Ca₂ScPt₇P₃ (space group I4̄m2)
functional: r2SCAN
formation energy: -1.2 eV/atom

Ba₆Gd₂Os₃O₁₈ (space group C2/m)
functional: r2SCAN
formation energy: -2.5 eV/atom

TaWAs₂ (space group P6̄m2)
functional: r2SCAN
formation energy: -0.2 eV/atom

ScTc2 (space group Fd-3m)
functional: r2SCAN
formation energy: -0.3 eV/atom

2H-NbS₂ (space group P6₃/mmc)
functional: optB86b-vdW
formation energy: -1.1 eV/atom
observed: NbS2 (phase not stated): formation enthalpy -356 kJ/mol (298.15 K)

NaAlSi₆O(CN₂)₄N₆ (space group P1)
functional: PBE0
formation energy: -0.8 eV/atom

Zn₄CoFe₂GaSn₄N₁₂ (space group C2)
functional: r2SCAN
formation energy: -0.1 eV/atom

HfTaSi (space group Ima2)
functional: r2SCAN
formation energy: -0.7 eV/atom

CaLaC₄ (space group P4/mmm)
functional: r2SCAN
formation energy: -0.2 eV/atom

BeB₂O₄ (space group Cc)
functional: r2SCAN
formation energy: -2.7 eV/atom

LiNbN₂ (space group Pnma)
functional: r2SCAN
formation energy: -1.1 eV/atom

Mg₂Mn(CN₂)₃ (space group C2/m)
functional: r2SCAN
formation energy: -0.6 eV/atom